At the PBEsol level, SnGe<sub>2</sub>SSe<sub>2</sub> (P3m1, #156) shows an a-axis lattice constant of 3.949 Å and a c lattice constant of 9.977 Å.
At the PBE+D3(BJ) level, ordered GaTe0.25S0.25Se0.5 (P3m1) shows an a-axis lattice constant of 3.817 Å and a c lattice constant of 15.85 Å.
According to LDA, TaSi3Ge4 (P-43m) has an a-axis lattice constant of 5.607 Å.
According to PBEsol, Pb substituting for In in InAlO3 (R32) (1 in 8) has an a-axis lattice constant of 5.227 Å, a c lattice constant of 13.63 Å, an average distance from the dopant site to its 6 nearest neighbors of 2.326 Å and a per-atom volume change ΔV/V<sub>0</sub> of 1.500 %.
At the PBE level, Mn substituting for Ta in ZrTaC2 (P4/mmm) (1 in 8) shows an a-axis lattice constant of 3.240 Å, a c lattice constant of 4.567 Å, an average distance from the dopant site to its 6 nearest neighbors of 2.312 Å and a per-atom volume change ΔV/V<sub>0</sub> of -0.380 %.
According to PBE, the magnesium cadmium zinc selenide MgCd<sub>2</sub>ZnSe<sub>4</sub> (I-4, #82) has an a-axis lattice constant of 6.037 Å and a c lattice constant of 12.03 Å.
At the PBE level, Sb at the Te position (Sb<sub>Te</sub>) (site 2 of 5) in gallium telluride Ga<sub>7</sub>Te<sub>10</sub> (R32, #155) (1 out of 20) shows an a-axis lattice constant of 14.89 Å, a c lattice constant of 18.11 Å, an average distance from the dopant site to its 2 nearest neighbors of 2.672 Å and a per-atom volume change ΔV/V<sub>0</sub> of 1.899 %.
According to PBEsol, Zn at the Ga position (Zn<sub>Ga</sub>) in gallium aluminum nitride GaAl<sub>3</sub>N<sub>4</sub> (P3m1, #156) (1 out of 4) has an a-axis lattice constant of 3.124 Å, a c lattice constant of 10.14 Å, an average distance from the dopant site to its 4 nearest neighbors of 1.988 Å and a per-atom volume change ΔV/V<sub>0</sub> of 0.219 %.
At the PBE level, a film with its surfaces parallel to the (111) planes of intermetallic MgCd<sub>3</sub> (thickness: approx. 10 Å) shows an a-axis lattice constant of 6.301 Å, an average distance from each atom to its closest neighbor of 3.143 Å and a separation of the outermost nuclei along the surface normal of 8.053 Å.
At the PBE level, Al substituting for C in Na2CO3 (C2/m) (1 in 8) shows an a-axis lattice constant of 9.166 Å, a cell length b of 5.401 Å, a c lattice constant of 6.281 Å, an average distance from the dopant site to its 3 nearest neighbors of 1.689 Å and a per-atom volume change ΔV/V<sub>0</sub> of 5.601 %.
Experiment gives SiO2 (hexagonal) a density of 2650 kg/m³ (298 K). According to PBE, SiO<sub>2</sub> (Pna2<sub>1</sub>, #33) has an a-axis lattice constant of 5.134 Å, a cell length b of 7.094 Å, a c lattice constant of 5.078 Å, a ρ<sub>calc</sub> of 2.158 g/cm^3, an average distance from each atom to its closest neighbor of 1.636 Å and a shortest interatomic distance d<sub>min</sub> of 1.636 Å.
According to PBEsol, Ge at the P position (Ge<sub>P</sub>) in gallium phosphide GaP (R-3m, #166) ((0001)-oriented, in-plane biaxial strain of +0.75%, 1 of 14 sites doped) has an a-axis lattice constant of 3.856 Å, a c lattice constant of 19.15 Å, an average distance from the dopant site to its 4 nearest neighbors of 2.397 Å and a per-atom volume change ΔV/V<sub>0</sub> of 0.624 %.
According to r²SCAN, Se at the Sb position (Se<sub>Sb</sub>) in strontium copper antimonide SrCuSb (P6<sub>3</sub>/mmc, #194) (1 out of 8) has an a-axis lattice constant of 4.471 Å, a c lattice constant of 8.948 Å, an average distance from the dopant site to its 3 nearest neighbors of 2.588 Å and a per-atom volume change ΔV/V<sub>0</sub> of -1.336 %.
According to PBEsol, a (0001) film of Zr3CN (about 10 Å thick) has an a-axis lattice constant of 5.652 Å, an average distance from each atom to its closest neighbor of 2.188 Å and a separation of the outermost nuclei along the surface normal of 9.103 Å.
At the PBEsol level, HfNbZr<sub>2</sub>Ti<sub>2</sub>N<sub>6</sub> (Pm, #6) shows an a-axis lattice constant of 4.422 Å, a cell length b of 4.421 Å and a c lattice constant of 6.974 Å.
According to PBEsol, intermetallic RuNiAl<sub>2</sub> (P4/mmm, #123) has an a-axis lattice constant of 2.973 Å, a c lattice constant of 5.671 Å, a ρ<sub>calc</sub> of 7.080 g/cm^3, an average distance from each atom to its closest neighbor of 2.535 Å and a shortest interatomic distance d<sub>min</sub> of 2.534 Å.